Computed values

Compound, Space group, Functional, G [GPa], Young modulus [GPa]
Ba2CaMoO6, Fm-3m, r²SCAN, 68, 173
Ca3YTe4, #12, r²SCAN, 29, 71
Co2TiSi, #194, r²SCAN, 105, 264
Nb3Mn, #65, r²SCAN, 67, 176
MnSb3, Im-3, r²SCAN, 29, 70
BeWMoN4, #160, r²SCAN, 188, 470
CuB2O4, #2, r²SCAN+U, 79, 204
VCoB8, #18, r²SCAN, 192, 463